First-principles data

Compound & Symmetry & System & Theory & Result \\
\hline
Pd$_3$Au & I4/mmm & 8 GPa & optB88-vdW & electronic density of states near the Fermi level (within about 0.2 eV) 1.576 states/eV per atom; Fermi-surface average of v$_F$ 2.446 10⁵ m/s \\
NiCu$_3$In$_2$ & P$\bar{3}$m1 & +2.4% biaxial strain parallel to (10$\bar{1}$0) & r2SCAN & electronic density of states near the Fermi level (within about 0.2 eV) 0.306 states/eV per atom; average in-plane stress (tensile positive) 3.338 GPa \\
AlCoIrNi & Pmmm & - & MS-PBEl & electronic density of states near the Fermi level (within about 0.2 eV) 0.689 states/eV per atom; Fermi-surface average of v$_F$ 3.728 10⁵ m/s; spin polarization around the Fermi energy -13.57 %; highest spin moment of any atom 1.641 μ_B \\
SiB & R3m & cell parameters taken from AlB & r2SCAN & electronic density of states near the Fermi level (within about 0.2 eV) 0.246 states/eV per atom; Fermi-surface average of v$_F$ 13.21 10⁵ m/s; Drude plasma energy ħω_p averaged over directions 10.63 eV; basal-plane Drude plasma energy ħω_p 10.38 eV; ω$_p$ ∥ c 11.13 eV; ρ × λ (directional average) 6.336 10⁻¹⁶ Ω m² \\